First-principles data

With rev-vdW-DF2, we obtain for the elementary step CH2CCH2* + * → CH2C* + CH2* on tetragonal WSi2(112) with Si termination (remark: this method missed its lab check; the surface itself rearranges) a transition-state energy relative to the adsorbed reactant of 0.67 eV and an E_a,app (from the gas-phase reactant) of -1.34 eV. Calculations on the reaction BH* → B* + H* (decomposition of an adsorbed fragment; the group's H moves to a surface Si atom that is two bonds from its site) bridging the two atoms of one dimer (Si and Si) on otherwise clean Si(001)-2×1 (2.36 nm² cell) with RPBE//r2SCAN+rVV10 (remark: not checked against measurements) yield a reaction energy (negative = exothermic) of 0.70 eV. Calculations on W incorporated on the Sn sublattice (W_Sn) in rutile tin dioxide (P42/mnm) (most favourable atomic arrangement for each defect charge) with DD-r2SCAN (remark: the supercell may bias an open shell's anisotropy; not checked against measurements) yield a linear strain dependence of the formation energy under in-plane biaxial tension on (001), defect charge +1, Fermi level pinned at the valence band edge of 100 meV/% and a formation energy change per unit tensile strain under [100] uniaxial stress, q = +1, E_F at the valence band maximum of 20 meV/%. Calculations on H_i near the Al2O3/GaN(0001) interface (GaN side of interface 1 ((0001) Ga face, adjoining Al2O3), distance 2.5 Å, bonded neighbors 1 N for charge +1 and 2 Ga for charge -1) with r2SCAN meta-GGA (remark: one site in one model; a metastable level in HSE06; the same calculation in HSE06 missed its lab check) yield an E_t − E_v (0/-1), GaN of 1.24 eV. Calculations on the Mo/TaN/Mo sandwich with bcc (110) metal and a 3-plane, Ta-terminated B1 TaN(111) interlayer (layers given from bottom to top, coincidence supercell of 6:5:6 surface cells, strain ≤ 0.9%, close-packed directions rotated by 19° then 19° from one crystal to the next) with LAK + Landauer transport (remark: the same calculation in r2SCAN missed its lab check on sharp joins of pure metals; an idealized interface) yield a resistance–area product (RA) of 1.73 fΩ m², a mean probability of electron backscattering at the interface of 65.8 % and a Landauer–Büttiker conductance per unit area of 0.3802 ×10¹⁵ S/m². Calculations on Si in place of Al at the RuAl(110) / TiN(111) (Ti-terminated) coincidence interface (interfacial solute density of one atom per 1.64 nm², 13:21 surface cells in coincidence at 11.3°, TiN side strained by 1.7% and -1.2%) with r2SCAN meta-GGA (remark: this method missed its lab check; an idealized interface, with no sites tried inside the TiN; the conductor would break within itself first) yield a ΔW_sep per solute atom (Rice-Wang), solute on the TiN fracture surface, negative for embrittlement of 3.36 eV and a ΔW_sep (solute on the TiN fracture surface) of 0.33 J/m^2. With DFT (PBEsol), we obtain for the W-decorated (10-11)[1-210] symmetric tilt grain boundary in hcp Ru (areal solute density 1.52 atoms/nm²) (remark: the same calculation in r2SCAN missed its lab check) a lowest segregation energy E_seg,min with respect to the most stable solute site in bulk Ru (negative if bound) of -0.24 eV. Calculations on an unsupported 6-cation-layer (001) slab cleaved from ferroelectric o-Hf0.5Zr0.5O2 (Pca21) (polar axis c, Hf and Zr in alternate planes, at -1.5% biaxial strain, bare, faces named by its polarization as cut) with r2SCAN+rVV10 (remark: not checked against measurements; the film left that phase as it relaxed, and what it became depends on the search) yield a vertical distance from cation layer 1 to cation layer 2, counted from the surface with positive bound charge of 2.676 Å, a vertical distance from cation layer 2 to cation layer 3, counted from the surface with positive bound charge of 2.680 Å, a vertical distance from cation layer 3 to cation layer 4, counted from the surface with positive bound charge of 2.662 Å, a vertical distance from cation layer 4 to cation layer 5, counted from the surface with positive bound charge of 2.680 Å and a vertical distance from cation layer 5 to cation layer 6, counted from the surface with positive bound charge of 2.676 Å. With harmonic transition-state theory on r2SCAN+rVV10//rev-vdW-DF2, we obtain for the reaction MoOI* → MoO* + I* on Si-terminated tetragonal MoSi2(112) (remark: the same calculation in rev-vdW-DF2 missed its lab check on barriers) a log10 k_fwd (s⁻¹) at 200 °C of 6.6, a log10 k_fwd (s⁻¹) at 300 °C of 7.6, a log10 k_fwd (s⁻¹) at 400 °C of 8.3 and a log10 of the backward rate constant in site⁻¹ s⁻¹ at 300 °C and unit coverages of 10.2. With LAK with a full core hole on r2SCAN geometries, we obtain for an O atom (neighbours Ga at 1.84 Å (which has 4 O), In at 2.09 Å (5 O), In at 2.16 Å (6 O)) in amorphous multicomponent oxide with In, Ga and Zn cations in a mole ratio of 1:3:2 (pristine, quenched model 3, 1 eV broadening, energies calibrated against the measured ZnO peak) (remark: such values missed their lab check; a learned potential made the glass) an oxygen K-edge XAS onset (0.25 Mb cross-section threshold) of 531.77 eV, an intensity-weighted mean energy of the O K-edge absorption (528–548 eV) of 538.62 eV, an O K-edge NEXAFS peak position (1st of 6) of 533.1 eV, an O K-edge absorption peak energy (2nd of 6 peaks) of 535.1 eV, an O K-edge absorption peak energy (3rd of 6 peaks) of 537.0 eV and a photon energy of the 4th of 6 absorption maxima at the oxygen K edge of 538.9 eV. With B3LYP-D4/C-PCM with no outer waters, we obtain for [TaF4(OH)(H2O)] in aqueous solution (oct., spin mult. 1) a maximum harmonic vibrational wavenumber of 3856 1/cm. Calculations on the Σ3 (111)[1-10] symmetric tilt grain boundary in rock-salt MgO with HSE06 hybrid DFT (remark: not checked against measurements) yield a W_sep (work of separation) of 4.07 J/m^2.